First-principles data

HfSiO4 in No. 141, H interstitial next to a N-for-O substitution, charge 0, atom: Hf with 7 O at 2.09 to 2.31 Å, 1 N at 2.17 Å and 1 H at 2.40 Å, 2.2 Å from the defect; PBEsol ΔSCF on r2SCAN geometries (remark: such values missed their lab check, which had only other elements; the frozen core may make Hf's shifts 10 to 20% too large); change in hafnium 4f binding energy from its perfect-crystal value -0.20 eV
monoclinic HfO2 in P21/c, vacancy of O next to a vacancy of O, charge -2, on the O site with 4 Hf at 2.14 to 2.25 Å, atom: Hf with 5 O at 2.07 to 2.33 Å, 2.0 Å from the defect; r2SCAN ΔSCF (remark: such values missed their lab check, which had only other elements; the ground state's spin is unsure; the frozen core may make Hf's shifts 10 to 20% too large); change in hafnium 4f binding energy from its perfect-crystal value -2.43 eV; Hf 4f BE shift due to initial-state effects, relative to the perfect lattice -1.48 eV; final-state contribution to the Hf 4f core-level shift relative to the perfect crystal -0.95 eV